Computed values

Task: estimate the DFT (r2SCAN) result for Ir₃Si (I4/mcm, no. 140).
Answer: V/N 14 Å3/atom

Q: What does r²SCAN, of the electrons alone, at long wavelengths give for SbAsTe₂I₂ (P3m1, no. 156)?
A: The linear birefringence is 1.058 and the optical refractive index is 3.817.